Simulation summary

When SrAg2In5 (101) [Immm] is calculated with DFT-r2SCAN, the surface energy is 0.59 J/m2. When the (230) surface of Cu2CdGeTe2S2 [Pmn21] is calculated with DFT-r2SCAN (remark: perhaps lowered by a distortion), the surface energy is 0.27 J/m2. We ran DFT-r2SCAN on Ta5GaSn2 (411) [I4/mcm] and found that its surface energy is 2.00 J/m2. When LaBi3Te6 (10-2) [P2_1/m] is calculated with r²SCAN+rVV10 (remark: perhaps lowered by a distortion), the surface energy is 0.38 J/m2. When Y6In3O2 (001) [I4/mmm] is calculated with DFT-r2SCAN, the surface energy is 0.70 J/m2. When the (100) face of thorium silicate (ThSiO4) [I4_1/amd] is calculated with DFT-r2SCAN, the surface energy is 0.91 J/m2. When Te2BrCl (201) [C2/m] is calculated with r²SCAN+rVV10, the surface energy is 0.17 J/m2. We ran DFT-r2SCAN on Ti4AlC3 (10-11) [P6_3/mmc] and found that its surface energy is 2.32 J/m2. We ran DFT-r2SCAN on the (110) surface of SrCoRuO5 [C2/c] and found that its surface energy is 0.95 J/m2. We ran DFT-r2SCAN on Sn5Te6 (11-1) [C2/m] and found that its surface energy is 0.21 J/m2. When the (01-1) surface of Sc2Ge2O7 [P-1] is calculated with DFT-r2SCAN (remark: perhaps lowered by a distortion), the surface energy is 0.86 J/m2. In experiments on InP (F-43m), the surface energy is 0.86 J/m² (single crystal, (110) face, indentation bend fracture). We ran DFT-r2SCAN on the (11-20) surface of wurtzite InP [P63mc] and found that its surface energy is 0.64 J/m2. We ran r²SCAN+rVV10 on chalcopyrite CuBS2 (110) and found that its surface energy is 0.56 J/m2. When MnGa2 (111) [P4/mmm] is calculated with DFT-r2SCAN, the surface energy is 1.31 J/m2. We ran DFT-r2SCAN on Na2Sr2Ag15 (02-21) [R-3m] and found that its surface energy is 0.78 J/m2. We ran r²SCAN+rVV10 on K2HgSnSe4 (211) [I-42m] and found that its surface energy is 0.46 J/m2. We ran r²SCAN+rVV10 on the (110) surface of Sb2OS2 [P4/nmm] (remark: perhaps lowered by a distortion) and found that its surface energy is 0.27 J/m2. When La4O4SeS2 (001) [Amm2] is calculated with DFT-r2SCAN, the surface energy is 0.87 J/m2. When BaY2S4 (100) [Pnma] is calculated with DFT-r2SCAN, the surface energy is 0.65 J/m2. When InAlS3 (10-10) [P6_1] is calculated with r²SCAN+rVV10, the surface energy is 0.66 J/m2. We ran DFT-r2SCAN on In2Ga4O9 (01-11) [P-3c1] and found that its surface energy is 1.40 J/m2. We ran DFT-r2SCAN on ThHf2Co9 (10-11) [R-3m] and found that its surface energy is 2.23 J/m2. We ran r²SCAN+rVV10 on Pb3SnTe4 (01-15) [R-3m] and found that its surface energy is 0.38 J/m2. We ran r²SCAN+rVV10 on the (110) surface of ZnGa2GeN4 [I-42m] and found that its surface energy is 2.22 J/m2. We ran DFT-r2SCAN on Mn8Ir (101) [I4/mmm] and found that its surface energy is 1.96 J/m2. We ran r²SCAN+rVV10 on Zn2NI (101) [Pnma] and found that its surface energy is 0.77 J/m2. We ran r²SCAN+U on the (10-14) surface of NiTiO3 [R3c] (remark: may be polar) and found that its surface energy is 2.14 J/m2. When Fe2Co3 (110) [I4/mmm] is calculated with DFT-r2SCAN, the surface energy is 2.68 J/m2. When the (102) surface of Hf3Zr2Si4 [P41212] is calculated with DFT-r2SCAN, the surface energy is 2.17 J/m2. When the (20-1) face of samarium calcium oxyborate (Ca4SmO(BO3)3) [Cm] is calculated with DFT-r2SCAN, the surface energy is 0.78 J/m2. We ran DFT-r2SCAN on chalcopyrite lithium gallium telluride (211) [I-42d] and found that its surface energy is 0.42 J/m2. When Zr6ON (11-22) [P-31c] is calculated with DFT-r2SCAN, the surface energy is 1.76 J/m2.